DFT results

With r²SCAN+rVV10, we obtain for Cs2PdCl4 (cesium tetrachloropalladate(II)) in P4/mmm (remark: without LO-TO splitting) a highest zone-center phonon frequency of 315 cm⁻¹.

With r²SCAN with spin-orbit coupling, we obtain for Tl2CdSnTe4 in I-42m a spin splitting at the valence edge in r2SCAN of 0.000 meV, a Rashba coefficient of the valence edge in r2SCAN of 0.04 eV Å, a spin splitting at the conduction edge in r2SCAN of 3 meV and a valley splitting of the valence edge in r2SCAN of 0.000 meV.